When a (100) film of Zr2Sn (about 8 Å thick, with Ge for the outermost Sn) is calculated with HSE06, the computed band gap is 0.00 eV.